Simulation summary

1. GdScTeO6 (P321), face: (1 0 1): r2SCAN (101) surface energy (lowest-energy termination) 1.18 J/m2